| Crystal | Case | Functional | Remark | Result |
|---|---|---|---|---|
| β-Si3N4(0001) slab with 6.0 NH2 and 6.0 NH surface sites per nm² | reaction N-Zr(C5H5)(NMe2)2* + NH3 + NH3 → N-Zr(C5H5)(NH2)(NMe2)* + HNMe2 + NH3 (co-reactant's ligand exchange; following N-H* + ZrCp(NMe2)3 → N-Zr(C5H5)(NMe2)2* + HNMe2; the grafted Zr is bonded to one NH of the surface), 1.50 nm² cell | r2SCAN+rVV10 | - | H-N distance at the transition state (a bond that the reaction forms, shorter of two) 1.11 Å; H-N distance at the transition state (a bond that the reaction forms, longer of two) 1.44 Å; Zr-N distance at the transition state (a bond that the reaction forms) 2.32 Å; N-H distance at the transition state (a bond that the reaction breaks, shorter of two) 1.19 Å; N-H distance at the transition state (a bond that the reaction breaks, longer of two) 1.58 Å; Zr-N distance at the transition state (a bond that the reaction breaks) 2.39 Å |
| hydroxylated α-Al2O3(0001) (15.3 bridging OH nm⁻²) | reaction O-SiH2(NEt2)* + H2O → O-SiH2(OH)* + HNEt2 (co-reactant's ligand exchange; following O-H* + SiH2(NEt2)2 → O-SiH2(NEt2)* + HNEt2; the grafted Si is bonded to one O of the surface), 1.37 nm² cell | r2SCAN+rVV10 | - | H-N distance at the transition state (a bond that the reaction forms) 1.15 Å; Si-O distance at the transition state (a bond that the reaction forms) 2.12 Å; O-H distance at the transition state (a bond that the reaction breaks) 1.39 Å; Si-N distance at the transition state (a bond that the reaction breaks) 1.90 Å; lower bound on the transition state's imaginary frequency 494 cm-1 |
| amorphous SiO2 with a surface OH density of 4.1 nm⁻² | reaction O-H* + SiMe(NMe2)3 → O-SiMe(NMe2)2* + HNMe2 (first ligand exchange), 1.45 nm² cell | r2SCAN+rVV10 | one patch of a glass that a learned potential made | H-N distance at the transition state (a bond that the reaction forms) 1.03 Å; Si-O distance at the transition state (a bond that the reaction forms) 2.30 Å; O-H distance at the transition state (a bond that the reaction breaks) 1.79 Å; Si-N distance at the transition state (a bond that the reaction breaks) 1.93 Å |
| AlN(10-10) clean surface | reaction H2 → H* + H* (dissociative adsorption), 0.93 nm² cell | r2SCAN+rVV10 | - | H-N distance at the transition state (a bond that the reaction forms) 1.73 Å; H-Al distance at the transition state (a bond that the reaction forms) 1.90 Å; H-H distance at the transition state (a bond that the reaction breaks) 0.84 Å; lower bound on the transition state's imaginary frequency 301 cm-1 |